formula	space group	system	method	remark	result
Sc3Pd2Zn intermetallic	P4/mmm	(110)-oriented surface, 9.3 Å thick film	r2SCAN meta-GGA	-	mean nearest-neighbor separation 2.758 Å; slab thickness between the outermost nuclei 7.126 Å; shortest interatomic distance 2.657 Å
cesium rubidium palladium selenide (CsRbPdSe2)	Imm2	(100)-oriented surface, 15.3 Å thick film	HISS	-	calculated E_gap 0.5 eV
CdHgZn8S2Te8	Cm	-	r2SCAN meta-GGA	-	m_h* (harmonic average over directions) 0.246 m0; E_mix (ref. HgZn4STe4 and CdZn4STe4, both R3m) 0.018 meV/atom
SiCl2	Pnma	As dopant on a Si site, 1 out of 8	r2SCAN+rVV10	doubtful	calculated widest band gap in the vicinity of the Fermi level 0.642 eV
CaNi3Al2	P6/mmm	Ba substituting for Ca, 1 in 6	DFT (PBEsol)	-	substitution energy 1.1 eV
1T-PtTe2	-	Sn dopant on a Te site, Sn doping level: 2.78%	r2SCAN meta-GGA	-	D(E) averaged from about 0.4 eV below to about 0.4 eV above E_F 0.338 states/eV per atom
Rb4TlF5	I4	neutral Tl vacancy, 40-atom cell, from the pure elements	WC	doubtful: it includes the strain energy of another functional's geometry	formation energy E_f 1.9 eV
TiPt6Sn intermetallic	P4/mmm	Pb dopant on a Sn site, 1 out of 4	HSE06 hybrid DFT	doubtful: it includes the strain energy of another functional's geometry	substitution energy 1.1 eV
Cs2CeCl6	Fm-3m	(111) surface, 6.1 Å film	HSE06 hybrid DFT	-	electron affinity 4.4 eV
Sc5RuPd4 intermetallic	P4/mmm	-	PET-OMat-S (machine-learned potential)	-	wavenumber of the lowest-lying optical phonon at the Brillouin zone centre (negative if imaginary) 48.58 1/cm
RbFeS2O8	P-3	F substituting for O (4-fold site), 1 in 24	r2SCAN+rVV10	not the ground state	net spin magnetic moment per cell 14 μ_B; max. atomic spin moment m_s 3.938 μ_B
ordered MoAs0.25P0.75	Pm	-	r2SCAN meta-GGA	-	mass per unit volume 7.651 g/cm3; mean nearest-neighbor separation 2.467 Å; a-axis lattice constant 5.801 Å; length of lattice vector b 3.283 Å; c 6.286 Å; angle between the a and c axes of the conventional cell 90.19 degrees
Y2Cu2Ga intermetallic	Immm	(100)-oriented surface, 4.1 Å thick film	r2SCAN meta-GGA	-	specific surface energy 1.3 J m-2
Ca2BiF	P21/c	(001) surface, 6.9 Å film	HSE06 hybrid DFT	-	mean nearest-neighbor separation 2.466 Å; slab thickness between the outermost nuclei 5.396 Å; shortest interatomic distance 2.175 Å
Hf5IrGa2 intermetallic	Fmmm	-	r2SCAN meta-GGA	-	D(E) averaged from about 0.4 eV below to about 0.4 eV above E_F 0.946 states/eV per atom
Y2Ni3InGe4	P-4m2	-	HSE12	-	calculated E_gap 0.0 eV